DFT results

hybrid DFT (HSE06) run on InGaZnO4 in P2/m, #10, nitrogen–zinc complex (N_O–Zn_Ga), with its cations ordered, on the O site with 1 Ga + 3 In neighbours at a mean 2.15 Å, net spin 1 μB at charge +3 and 2 μB at charge +2, in a metastable form at charge +2 (remark: it has rearranged away from the named sites; an unsure charge correction; from an extrapolated curve; such values missed their lab check) finished: Franck–Condon shift d_FC in charge state +2, from the geometry of charge state +3 = 0.93 eV, S (q = +2, from the q = +3 geometry) = 41
HISS run on zinc-blende GaAs in F-43m, Sn on Ga's site next to a vacancy of As, net spin 0 μB at charge 0 and 1 μB at charge -1 (remark: the same atoms are lower as another defect; such values missed their lab check) finished: Franck–Condon shift d_FC in charge state 0, from the geometry of charge state -1 = 0.36 eV, S (q = 0, from the q = -1 geometry) = 29, accepting-mode phonon energy ħΩ for charge state 0, along the 0/-1 configuration coordinate = 12 meV, Franck–Condon shift d_FC in charge state -1, from the geometry of charge state 0 = 0.49 eV, S (q = -1, from the q = 0 geometry) = 36, accepting-mode phonon energy ħΩ for charge state -1, along the 0/-1 configuration coordinate = 13 meV
DFT (r2SCAN) run on cubic diamond (C), interstitial carbon, net spin 1 μB at charge -1 and 0 μB at charge -2, in a metastable form at charge -2 (remark: one charge would lose its carrier to a band; such values missed their lab check) finished: Franck–Condon shift d_FC in charge state -1, from the geometry of charge state -2 = 0.05 eV, S (q = -1, from the q = -2 geometry) = 0.52, accepting-mode phonon energy ħΩ for charge state -1, along the -1/-2 configuration coordinate = 96 meV, Franck–Condon shift d_FC in charge state -2, from the geometry of charge state -1 = 0.05 eV, S (q = -2, from the q = -1 geometry) = 0.51, accepting-mode phonon energy ħΩ for charge state -2, along the -1/-2 configuration coordinate = 94 meV
DFT (r2SCAN) run on ordered Hf0.5Zr0.5O2 in Pc, #7, substitutional carbon on the oxygen site, on the O site with 1 Hf + 2 Zr neighbours at a mean 2.11 Å, net spin 0 μB at charge 0 and 1 μB at charge -1, in a metastable form at charge -1 (remark: one charge is never the lowest (negative U); a lower electronic state was found; from an extrapolated curve; such values missed their lab check) finished: Franck–Condon shift d_FC in charge state -1, from the geometry of charge state 0 = 3.00 eV
HISS run on wurtzite GaN in P63mc, Fe on Ga's site next to a vacancy of N, net spin 4 μB at charge 0 and 3 μB at charge -1 (remark: such values missed their lab check) finished: Franck–Condon shift d_FC in charge state 0, from the geometry of charge state -1 = 1.05 eV, S (q = 0, from the q = -1 geometry) = 50, accepting-mode phonon energy ħΩ for charge state 0, along the 0/-1 configuration coordinate = 19 meV, Franck–Condon shift d_FC in charge state -1, from the geometry of charge state 0 = 1.02 eV, S (q = -1, from the q = 0 geometry) = 35, accepting-mode phonon energy ħΩ for charge state -1, along the 0/-1 configuration coordinate = 26 meV
DD-r2SCAN run on 4H-SiC in P63mc, B on C's site next to Mg on Si's site, on the hexagonal site of C and the hexagonal site of Si, net spin 0 μB at charge +3 and 1 μB at charge +2, in a metastable form at charge +2 (remark: it has rearranged away from the named sites; the same atoms are lower as another defect; one charge is never the lowest (negative U); such values missed their lab check) finished: Franck–Condon shift d_FC in charge state +2, from the geometry of charge state +3 = 1.71 eV
DD-r2SCAN run on corundum (Al2O3), nitrogen–vacancy complex (N_O–V_O), net spin 0 μB at charge +3 and 1 μB at charge +2, in a metastable form at charge +3 (remark: a lower electronic state was found; such values missed their lab check) finished: Franck–Condon shift d_FC in charge state +3, from the geometry of charge state +2 = 2.39 eV, Franck–Condon shift d_FC in charge state +2, from the geometry of charge state +3 = 4.87 eV
hybrid DFT (HSE06) run on diamond cubic Si in Fd-3m, Au on Si's site next to N on Si's site, net spin 2 μB at charge 0 and 1 μB at charge -1 (remark: the spin is unsure; such values missed their lab check) finished: Franck–Condon shift d_FC in charge state 0, from the geometry of charge state -1 = 0.17 eV, S (q = 0, from the q = -1 geometry) = 11, accepting-mode phonon energy ħΩ for charge state 0, along the 0/-1 configuration coordinate = 15 meV, Franck–Condon shift d_FC in charge state -1, from the geometry of charge state 0 = 0.15 eV, S (q = -1, from the q = 0 geometry) = 10, accepting-mode phonon energy ħΩ for charge state -1, along the 0/-1 configuration coordinate = 14 meV
DD-r2SCAN run on antiferrodistortive SrTiO3, substitutional osmium on the titanium site, net spin 1 μB at charge -1 and 0 μB at charge -2 (remark: depends on the cell's size; may include a distortion of the host itself; such values missed their lab check) finished: Franck–Condon shift d_FC in charge state -1, from the geometry of charge state -2 = 0.54 eV, S (q = -1, from the q = -2 geometry) = 12, accepting-mode phonon energy ħΩ for charge state -1, along the -1/-2 configuration coordinate = 27 meV, Franck–Condon shift d_FC in charge state -2, from the geometry of charge state -1 = 0.55 eV, S (q = -2, from the q = -1 geometry) = 12, accepting-mode phonon energy ħΩ for charge state -2, along the -1/-2 configuration coordinate = 26 meV
HISS run on monoclinic HfO2, niobium–silicon complex (Nb_Hf–Si_Hf), net spin 2 μB at charge -1 and 1 μB at charge -2, in a metastable form at charge -2 (remark: from an extrapolated curve; such values missed their lab check) finished: Franck–Condon shift d_FC in charge state -2, from the geometry of charge state -1 = 0.82 eV, S (q = -2, from the q = -1 geometry) = 23
hybrid DFT (HSE06) run on α-quartz SiO2 in P3221, #154, carbon–copper complex (C_O–Cu_i), net spin 0 μB at charge +3 and 1 μB at charge +2, in a metastable form at charge +2 (remark: the same atoms are lower as another defect; a lower electronic state was found; the pair isn't bound at some charges; an unsure charge correction; such values missed their lab check) finished: Franck–Condon shift d_FC in charge state +3, from the geometry of charge state +2 = 1.56 eV, Franck–Condon shift d_FC in charge state +2, from the geometry of charge state +3 = 1.61 eV
DD-r2SCAN run on HfSiO4 in I41/amd, #141, substitutional manganese on the hafnium site, net spin 4 μB at charge +1 and 3 μB at charge 0 (remark: the spin is unsure; such values missed their lab check) finished: Franck–Condon shift d_FC in charge state +1, from the geometry of charge state 0 = 1.08 eV, S (q = +1, from the q = 0 geometry) = 28, accepting-mode phonon energy ħΩ for charge state +1, along the +1/0 configuration coordinate = 32 meV, Franck–Condon shift d_FC in charge state 0, from the geometry of charge state +1 = 1.45 eV, S (q = 0, from the q = +1 geometry) = 34, accepting-mode phonon energy ħΩ for charge state 0, along the +1/0 configuration coordinate = 37 meV
hybrid DFT (HSE06) run on MgO in Fm-3m, Pt on Mg's site, net spin 1 μB at charge +1 and 2 μB at charge 0 (remark: a lower electronic state was found; such values missed their lab check) finished: Franck–Condon shift d_FC in charge state +1, from the geometry of charge state 0 = 1.60 eV, S (q = +1, from the q = 0 geometry) = 23, accepting-mode phonon energy ħΩ for charge state +1, along the +1/0 configuration coordinate = 66 meV, Franck–Condon shift d_FC in charge state 0, from the geometry of charge state +1 = 1.76 eV, S (q = 0, from the q = +1 geometry) = 26, accepting-mode phonon energy ħΩ for charge state 0, along the +1/0 configuration coordinate = 63 meV
DD-r2SCAN run on anatase TiO2 in I41/amd, Bi on Ti's site, net spin 0 μB at charge +1 and 1 μB at charge 0 (remark: one charge is never the lowest (negative U); such values missed their lab check) finished: Franck–Condon shift d_FC in charge state +1, from the geometry of charge state 0 = 1.04 eV, S (q = +1, from the q = 0 geometry) = 16, accepting-mode phonon energy ħΩ for charge state +1, along the +1/0 configuration coordinate = 59 meV, Franck–Condon shift d_FC in charge state 0, from the geometry of charge state +1 = 0.97 eV, S (q = 0, from the q = +1 geometry) = 16, accepting-mode phonon energy ħΩ for charge state 0, along the +1/0 configuration coordinate = 54 meV
hybrid DFT (HSE06) run on rutile SnO2, substitutional titanium on the tin site, net spin 1 μB at charge +1 and 0 μB at charge 0 (remark: from an extrapolated curve; such values missed their lab check) finished: Franck–Condon shift d_FC in charge state +1, from the geometry of charge state 0 = 1.10 eV, S (q = +1, from the q = 0 geometry) = 32
DD-r2SCAN run on rutile GeO2, substitutional nitrogen on the oxygen site, net spin 0 μB at charge +3 and 1 μB at charge +2 (remark: it has rearranged away from the named sites; one charge is never the lowest (negative U); the same atoms are lower as another defect; a lower electronic state was found; such values missed their lab check) finished: Franck–Condon shift d_FC in charge state +3, from the geometry of charge state +2 = 2.25 eV
HISS run on zinc-blende ZnS in F-43m, P on S's site, net spin 1 μB at charge +2 and 0 μB at charge +1 (remark: one charge is never the lowest (negative U); such values missed their lab check) finished: Franck–Condon shift d_FC in charge state +2, from the geometry of charge state +1 = 0.65 eV, S (q = +2, from the q = +1 geometry) = 42, accepting-mode phonon energy ħΩ for charge state +2, along the +2/+1 configuration coordinate = 14 meV, Franck–Condon shift d_FC in charge state +1, from the geometry of charge state +2 = 0.86 eV, S (q = +1, from the q = +2 geometry) = 41, accepting-mode phonon energy ħΩ for charge state +1, along the +2/+1 configuration coordinate = 20 meV
hybrid DFT (HSE06) run on wurtzite ZnO in P63mc, C on O's site, net spin 0 μB at charge +6 and 1 μB at charge +5, in a metastable form at charge +6 (remark: one charge is never the lowest (negative U); an unsure charge correction; such values missed their lab check) finished: Franck–Condon shift d_FC in charge state +6, from the geometry of charge state +5 = 1.57 eV
DD-r2SCAN run on zircon (ZrSiO4), substitutional lanthanum on the zirconium site, net spin 2 μB at charge +1 and 1 μB at charge 0 (remark: from an extrapolated curve; such values missed their lab check) finished: Franck–Condon shift d_FC in charge state +1, from the geometry of charge state 0 = 1.13 eV, S (q = +1, from the q = 0 geometry) = 25
DD-r2SCAN run on monoclinic ZrO2 in P21/c, #14, substitutional cadmium on the zirconium site, net spin 1 μB at charge -1 and 0 μB at charge -2 (remark: one charge is never the lowest (negative U); such values missed their lab check) finished: Franck–Condon shift d_FC in charge state -1, from the geometry of charge state -2 = 1.05 eV, S (q = -1, from the q = -2 geometry) = 26, accepting-mode phonon energy ħΩ for charge state -1, along the -1/-2 configuration coordinate = 34 meV, Franck–Condon shift d_FC in charge state -2, from the geometry of charge state -1 = 1.35 eV, S (q = -2, from the q = -1 geometry) = 33, accepting-mode phonon energy ħΩ for charge state -2, along the -1/-2 configuration coordinate = 37 meV
r2SCAN+rVV10 with HSE06 band edges run on orthorhombic Sb2S3, tungsten interstitial (remark: a lower state may be missing; unreliable, as a larger cell changes the relaxation energy greatly) finished: structural relaxation energy after a defect of charge +5 captures an electron = 0.16 eV, average vibrational quantum for electron capture by a centre of charge +5 = 29 meV
hybrid DFT (HSE06) run on BN in F-43m, vacancy of N, net spin 1 μB at charge 0 and 0 μB at charge -1 (remark: such values missed their lab check) finished: Franck–Condon shift d_FC in charge state 0, from the geometry of charge state -1 = 1.73 eV, S (q = 0, from the q = -1 geometry) = 23, accepting-mode phonon energy ħΩ for charge state 0, along the 0/-1 configuration coordinate = 72 meV, Franck–Condon shift d_FC in charge state -1, from the geometry of charge state 0 = 1.32 eV, S (q = -1, from the q = 0 geometry) = 18, accepting-mode phonon energy ħΩ for charge state -1, along the 0/-1 configuration coordinate = 70 meV
DD-r2SCAN run on wurtzite AlN in P63mc, B on Al's site next to a vacancy of N, net spin 0 μB at charge +3 and 1 μB at charge +2 (remark: such values missed their lab check) finished: Franck–Condon shift d_FC in charge state +3, from the geometry of charge state +2 = 1.36 eV, S (q = +3, from the q = +2 geometry) = 36, accepting-mode phonon energy ħΩ for charge state +3, along the +3/+2 configuration coordinate = 34 meV, Franck–Condon shift d_FC in charge state +2, from the geometry of charge state +3 = 1.36 eV, S (q = +2, from the q = +3 geometry) = 34, accepting-mode phonon energy ħΩ for charge state +2, along the +3/+2 configuration coordinate = 36 meV